Computed values

(101) surface of α-cristobalite SiO2 with 4.9 Q³ silanols per nm², reaction O-SiH2(OH)* + H2O → O-SiH(OH)2* + H2 (co-reactant's ligand exchange; following O-H* + SiH2(NEt2)2 → O-SiH2(NEt2)* + HNEt2 and then O-SiH2(NEt2)* + H2O → O-SiH2(OH)* + HNEt2; the grafted Si is bonded to one O of the surface), periodic cell with a 1.63 nm² cross section
functional: transition-state theory on rev-vdW-DF2//r2SCAN+rVV10
remark: r2SCAN+rVV10 missed its lab check on barriers; a higher saddle may lie on the way
log10 surface reaction rate constant (s⁻¹, from the adsorbed state, 300 °C): -0.2
log10 surface reaction rate constant (s⁻¹, from the adsorbed state, 400 °C): 1.5